NiAs-type MgTe (P63/mmc), +0.5% biaxial strain in the (0001) plane by DFT (PBEsol) (remark: doubtful: two programs disagree under PBEsol) → n_e − n_o 0.027
Au2Ni3Sn2 (#166) by DFT (PBEsol) → lowest optical-branch frequency at the BZ center (negative for an imaginary mode) 65.22 1/cm, e-ph resistivity at room temperature (I ∥ ab) 10.22 μΩ-cm, ρ_c (phonon-limited, 300 K) 18.30 μΩ-cm, electron-phonon coupling constant λ 0.302, electronic mean free path at room temperature 8.868 nm
hexagonal InGaO3, uniaxially strained by -1.5% along [11-20] by HSE06 hybrid DFT → calculated minimum direct band gap 3.559 eV; vs experiment: unstrained InGaO3 (β-Ga2O3 type, C2/m): band gap = 3.3 eV (approximate)
inverse spinel Fe3O4, uniaxially strained by -1.5% along [001] by r2SCAN meta-GGA → calculated energy gap 0.00 eV
TaNbCSn (#164) by rev-vdW-DF2 → density of states within about 0.2 eV of the Fermi energy 0.408 states/eV per atom
ordered Ga0.2Al0.8N (#44), uniaxially strained by -0.5% along [100] by DFT (PBEsol) (remark: without LO-TO splitting) → highest phonon wavenumber at q = 0 (without LO–TO splitting) 778 1/cm
BeAuVO4 (#82), keeping the BeAgVO4 lattice by r2SCAN-L → calculated minimum direct band gap 1.204 eV
AlInN2 (P-4m2), +3% uniaxial strain along [100] by PBEsol+D4 → atomic volume 12.7 Å³ per atom
RbAgAlF6 (C2) by DFT (PBEsol) → polycrystalline shear modulus in the Voigt-Reuss-Hill approximation 10.84 GPa, modulus of elasticity (Hill average) 29.18 GPa, polycrystalline Poisson's ratio ν (Hill average) 0.345, speed of sound (longitudinal, polycrystalline) 3.561 km/s, polycrystalline shear wave velocity 1.730 km/s, elastic-constant Debye temperature T_D 224.9 K
Y2AuZn (#6) by MACE-MPA-0 (machine-learned potential) (remark: doubtful) → lowest optical-branch frequency at the BZ center (negative for an imaginary mode) 77.09 1/cm
BaSrMg2SiGe (Imm2) by DFT (PBEsol) → speed of sound (longitudinal, polycrystalline) 4.455 km/s, polycrystalline shear wave velocity 2.680 km/s, elastic-constant Debye temperature T_D 295.8 K
ScRhPtSn (I-4m2) by DFT-LDA → density of states within about 0.2 eV of the Fermi energy 0.347 states/eV per atom, average Fermi velocity 3.089 10⁵ m/s
Ta2CoAl3 (#166), uniaxially strained by -0.5% along [11-20] by r2SCAN meta-GGA (remark: without LO-TO splitting) → highest phonon wavenumber at q = 0 (without LO–TO splitting) 562 1/cm
RuNiCu (#99) by DFT (PBEsol) (remark: without LO-TO splitting) → highest phonon wavenumber at q = 0 (without LO–TO splitting) 285 1/cm
InGa2Al3Sb6 (#156), ε_biax = -2% in the (11-20) plane by r2SCAN meta-GGA → lowest optical-branch frequency at the BZ center (negative for an imaginary mode) 28.36 1/cm
In2BP3 (#119) by PET-OMAD-S (machine-learned potential) → polycrystalline shear modulus in the Voigt-Reuss-Hill approximation 37.27 GPa, modulus of elasticity (Hill average) 97.58 GPa, elastic stiffness coefficient c11 138.8 GPa, elastic stiffness coefficient c12 43.14 GPa, elastic stiffness coefficient c13 64.11 GPa, elastic stiffness coefficient c33 151.4 GPa
SrMn2Sb2 (#164) by HISS (remark: not the ground state; doubtful: it relaxed to a cell whose proportions differ from the given one's by over 8%) → calculated energy gap 0.41 eV
NbVIr2 (#123) by optB88-vdW → ΔH_f -0.53 eV/atom
CaRh3Ga2 (#191) by r2SCAN+SOC → atomic volume 17.1 Å³ per atom
VPd6In (#123) by HSE06 hybrid DFT → calculated energy gap 0.00 eV
HfSe3 (P21/m), -1.5% biaxial strain in the (001) plane by DFT-LDA → density of states within about 0.2 eV of the Fermi energy 0.101 states/eV per atom
Sc3Bi2Te (#12) by r2SCAN meta-GGA → ρ 7.079 g/cm^3, average nearest-neighbor distance 2.975 Å, average distance between Bi and its 6 nearest neighbours 2.979 Å
Sr2Ta2O7 (Cmcm), at 20 GPa by DFT (PBEsol) → calculated minimum direct band gap 2.625 eV; vs experiment: Sr2Ta2O7 (Cmcm) at ambient pressure: band gap = 4.55 eV (powder)
MgSnGe2O6 (R3) by rVV10 → bulk modulus 64 GPa